First-principles data

At the LDA level, ReRb2I6 [Fm-3m] (remark: not the ground state) shows a magnetic moment per atom of 0.33 μB per atom.

According to PBEsol, a (100) film of Ni2AuGa (about 9 Å thick (on the ordered crystal's own axes), with Co for the outermost Ni) has a magnetic moment per atom of 0.25 μB per atom.

At the MS1 level, AgFeRh4AlGa [I-4m2] shows a magnetic moment per atom of 0.59 μB per atom.

According to HSE06, the InAgAu2Co(11-20) surface [P3m1] (8.7 Å thick layer) has a magnetic moment per atom of 0.41 μB per atom.